diamond (C), substitutional technetium atom, charge 0, spin 1/2, about D2d symmetry, nucleus: C with 4 C at 1.54 to 1.56 Å, 2.96 Å from the atom with the most spin, mean of 8 alike | DD-PBE0 on HSE06 geometries | ¹³C Fermi contact term a: -1.04 MHz | dipolar part of the ¹³C hyperfine interaction, (A∥ − A$_{iso}$)/2: 0.66 MHz | atomic spin population (Voronoi partitioning): 0.000 electrons